DFT results

Within PBEsol, rhombohedral Cr₃N₂ (space group R3̄c) is found to have a formation enthalpy of -0.58 eV atom⁻¹.
Rb4HfS4 (space group I-42m) was studied in HSE06, where its formation enthalpy equals -1.41 eV atom⁻¹.
Within r²SCAN, CoNi5Si3 (space group Amm2) is found to have a formation enthalpy of -0.47 eV atom⁻¹.
rhombohedral Lu₃IrO (space group R3̄c) was studied in MS1 (remark: doubtful: it includes the strain energy of another functional's geometry), where its formation enthalpy equals -1.56 eV atom⁻¹.
Within PBEsol, tetragonal RbKSc₂Sb₂O (space group I4mm) is found to have a formation enthalpy of -1.39 eV atom⁻¹.
Within MS0, trigonal Pb₂In₂S₃Po₂ (space group P3̄m1) (remark: doubtful: it includes the strain energy of another functional's geometry) is found to have a formation enthalpy of -0.28 eV atom⁻¹.
Within HSE06, cubic Ti₆Ga₂S (space group Fm3̄m) is found to have a formation enthalpy of -0.58 eV atom⁻¹.
rhombohedral As₂SeTe₂ (space group R3̄m) was studied in rVV10, where its formation enthalpy equals -0.05 eV atom⁻¹.
Within r²SCAN, Ti6CuGa2 (space group P-62m) is found to have a formation enthalpy of -0.30 eV atom⁻¹.
Within PBEsol, monoclinic Ni₃Ag₂In (space group C2) is found to have a formation enthalpy of 0.10 eV atom⁻¹.
orthorhombic Cu₂InBSe₄ (space group Aem2) was studied in r²SCAN, where its formation enthalpy equals -0.32 eV atom⁻¹.
Within PBEsol, Sc3IrCu2Al3 (space group P-62m) is found to have a formation enthalpy of -0.60 eV atom⁻¹.
trigonal TaNb₃S₅Te₃ (space group P3m1) was studied in SCAN+rVV10, where its formation enthalpy equals -0.91 eV atom⁻¹.
Within WC, Zn4SSe2Te (space group Pmm2) is found to have a formation enthalpy of -0.56 eV atom⁻¹.
Within r²SCAN, trigonal Fe₃Pt₂Ni (space group P3m1) is found to have a formation enthalpy of -0.07 eV atom⁻¹.
RuInF6 (space group R-3m) was studied in PBEsol (remark: not the ground state), where its formation enthalpy equals -1.78 eV atom⁻¹.
Ba2CaNbSe6 (space group C2/m) was studied in SevenNet-0 (machine-learned potential), where its formation enthalpy equals -1.44 eV atom⁻¹.
monoclinic Hf₂TiPd₄As₄ (space group Pm) was studied in r²SCAN, where its formation enthalpy equals -0.83 eV atom⁻¹.
Within r²SCAN, orthorhombic Co₂Cu₄AgMg (space group Pmm2) (remark: doubtful: it includes the strain energy of another functional's geometry) is found to have a formation enthalpy of 0.19 eV atom⁻¹.
tetragonal LaZn₃Al (space group I4mm) was studied in r2SCAN+D3(BJ) (remark: doubtful: it includes the strain energy of another functional's geometry), where its formation enthalpy equals -0.41 eV atom⁻¹.
Ca2FeRu3Si2P2 (space group Ima2) was studied in mBEEF (remark: doubtful: it includes the strain energy of another functional's geometry), where its formation enthalpy equals -0.75 eV atom⁻¹.
Within PBEsol, trigonal CdHg₂Te₃ (space group P3̄m1) is found to have a formation enthalpy of -0.12 eV atom⁻¹.
orthorhombic VTe (space group Cmcm) was studied in PBEsol, where its formation enthalpy equals -0.20 eV atom⁻¹.
Within r²SCAN, cubic ZrRuCoGa (space group F4̄3m) is found to have a formation enthalpy of -0.52 eV atom⁻¹.
Hf2IrRhMn2Ga2 (space group P-4m2) was studied in r²SCAN, where its formation enthalpy equals -0.56 eV atom⁻¹.
In4Sn3 (space group R-3m) was studied in PET-OMat-S (machine-learned potential) (remark: doubtful: it relaxed to a cell whose proportions differ from the given one's by over 8%), where its formation enthalpy equals 0.04 eV atom⁻¹.
NbPtSe2Te2 (space group P-3m1) was studied in vdW-DF-cx (remark: doubtful: it includes the strain energy of another functional's geometry), where its formation enthalpy equals -0.36 eV atom⁻¹.
cubic Rh₇Au (space group Fm3̄m) was studied in r2SCAN+D3(BJ)-ATM+SOC, where its formation enthalpy equals 0.10 eV atom⁻¹.
AgSc2CSn (space group P4/mmm) was studied in BEEF-vdW, where its formation enthalpy equals -0.32 eV atom⁻¹.
Within OFR2, tetragonal Zr₄MoGa (space group P4/mcc) is found to have a formation enthalpy of -0.20 eV atom⁻¹.
Y4CoPtPd (space group P2/m) was studied in LDA (remark: doubtful: it includes the strain energy of another functional's geometry), where its formation enthalpy equals -0.62 eV atom⁻¹.
Within r²SCAN, monoclinic Ca₃MgGe₄O₁₂ (space group Pm) (remark: doubtful: it includes the strain energy of another functional's geometry) is found to have a formation enthalpy of -2.43 eV atom⁻¹.